According to RPBE, isolated Nb(ads) at step B (triangular microfacet) of Ru(0001) (remark: the same calculation in r2SCAN+rVV10 missed its lab check on barriers) has an energy barrier for adatom hops across the upper terrace of 0.466 eV, a diffusion barrier for hopping along the lower step edge of 0.502 eV, a barrier for adatom descent by rolling over the step edge, from the upper-edge site of 0.885 eV, a Schwoebel barrier for hopping over the step edge (descent saddle less terrace saddle) of 0.624 eV, a descent saddle-point energy for the exchange mechanism, relative to the upper-edge adsorption site of 0.482 eV and an Ehrlich–Schwoebel barrier for exchange (step-descent saddle energy minus terrace saddle energy) of 0.222 eV.

According to RPBE, a single Sn adatom at an A step (with a square microfacet) of Pt(111) (remark: the same calculation in r2SCAN+rVV10 missed its lab check on barriers) has an energy barrier for adatom hops across the upper terrace of 0.171 eV, a diffusion barrier for hopping along the lower step edge of 0.414 eV, a barrier for adatom descent by rolling over the step edge, from the upper-edge site of 0.308 eV, a Schwoebel barrier for hopping over the step edge (descent saddle less terrace saddle) of 0.159 eV, a descent saddle-point energy for the exchange mechanism, relative to the upper-edge adsorption site of 0.528 eV and an Ehrlich–Schwoebel barrier for exchange (step-descent saddle energy minus terrace saddle energy) of 0.379 eV.

According to RPBE, a single Hf adatom at a close-packed step of Ni(100) (remark: the same calculation in r2SCAN+rVV10 missed its lab check on barriers; the adatom is metastable, as it's lower once it enters or rearranges the surface) has an energy barrier for adatom hops across the upper terrace of 0.709 eV, a diffusion barrier for hopping along the lower step edge of 0.346 eV, a barrier for adatom descent by rolling over the step edge, from the upper-edge site of 1.415 eV, a Schwoebel barrier for hopping over the step edge (descent saddle less terrace saddle) of 0.887 eV, a descent saddle-point energy for the exchange mechanism, relative to the upper-edge adsorption site of 0.538 eV and an Ehrlich–Schwoebel barrier for exchange (step-descent saddle energy minus terrace saddle energy) of 0.010 eV.

According to r2SCAN+rVV10, a single Zn adatom at an A step (with a square microfacet) of Re(0001) (remark: this method missed its lab check on barriers) has an energy barrier for adatom hops across the upper terrace of 0.126 eV, a diffusion barrier for hopping along the lower step edge of 0.528 eV, a barrier for adatom descent by rolling over the step edge, from the upper-edge site of 0.288 eV, a Schwoebel barrier for hopping over the step edge (descent saddle less terrace saddle) of 0.167 eV, a descent saddle-point energy for the exchange mechanism, relative to the upper-edge adsorption site of 0.750 eV and an Ehrlich–Schwoebel barrier for exchange (step-descent saddle energy minus terrace saddle energy) of 0.630 eV.